Computed values

ZrRh<sub>5</sub>Si (No. 123), Rh-site Ag (Ag<sub>Rh</sub>) (11-fold site), substituted fraction x = 1/20 / r²SCAN / density of states within about 0.4 eV of the Fermi energy 0.769 states/eV per atom
Ti<sub>2</sub>Ni<sub>2</sub>CuAl<sub>5</sub> (No. 127) / r²SCAN / density of states within about 0.4 eV of the Fermi energy 0.431 states/eV per atom
Mo<sub>2</sub>Si<sub>5</sub>C<sub>7</sub> (No. 160), Si-site P (P<sub>Si</sub>) (site 4 of 5), dopant: P, 20% / GGA-PBEsol / density of states within about 0.4 eV of the Fermi energy 0.279 states/eV per atom
Ga<sub>5</sub>AlN<sub>3</sub>P<sub>3</sub> (No. 8) / GGA-PBEsol / density of states within about 0.4 eV of the Fermi energy 0.027 states/eV per atom
Sr<sub>2</sub>CaIr (No. 62), neutral Xe at an interstitial site (Xe<sub>i</sub>), supercell size: 32 atoms / r2SCAN+SOC / density of states within about 0.4 eV of the Fermi energy 0.535 states/eV per atom
Pt<sub>6</sub>AlIn (No. 225) / r2SCAN+D3(BJ) / density of states within about 0.4 eV of the Fermi energy 0.602 states/eV per atom
Ta3NbP4 (Pmm2), neutral P vacancy (site 2 of 4), 32-atom cell / r²SCAN / density of states within about 0.4 eV of the Fermi energy 0.273 states/eV per atom
Ta<sub>2</sub>CuAl<sub>5</sub> (No. 123), Cu-site Mn (Mn<sub>Cu</sub>), substituted fraction x = 1/4 / HSE03 / density of states within about 0.4 eV of the Fermi energy 0.386 states/eV per atom / spin polarization near the Fermi level 6.12 % / total magnetization of the cell 4.197 μ_B / maximum local spin moment 4.108 μ_B
MgYCu (P-62m) / LDA / density of states within about 0.4 eV of the Fermi energy 0.859 states/eV per atom
Pt5Se8Te2 (P-3m1) / BEEF-vdW / density of states within about 0.4 eV of the Fermi energy 0.308 states/eV per atom
GaAl2N2As (P1), neutral Al vacancy (next to 1 N), 24-atom cell / MS-PBEl / density of states within about 0.4 eV of the Fermi energy 0.169 states/eV per atom
Pt<sub>2</sub>CuAl (No. 123), neutral He at an interstitial site (He<sub>i</sub>), supercell size: 32 atoms / GGA-PBEsol / density of states within about 0.4 eV of the Fermi energy 0.221 states/eV per atom
Hf<sub>3</sub>ZrN<sub>2</sub> (No. 164), N-site F (F<sub>N</sub>) (next to 6 Hf), substituted fraction x = 1/12 / r²SCAN / density of states within about 0.4 eV of the Fermi energy 0.566 states/eV per atom
La<sub>2</sub>Pt<sub>4</sub>Ga<sub>3</sub>Al (No. 115), neutral Pt vacancy (V<sub>Pt</sub>) (site 2 of 3), supercell size: 30 atoms / HSE / density of states within about 0.4 eV of the Fermi energy 0.517 states/eV per atom
AgCu<sub>8</sub>Sn<sub>3</sub> (No. 5) / r2SCAN+rVV10+SOC (remark: doubtful) / density of states within about 0.4 eV of the Fermi energy 0.240 states/eV per atom
Rh<sub>2</sub>Al<sub>5</sub> (No. 194), Rh-site W (W<sub>Rh</sub>) (12-fold site), substituted fraction x = 1/8 / r2SCAN+SOC / density of states within about 0.4 eV of the Fermi energy 0.289 states/eV per atom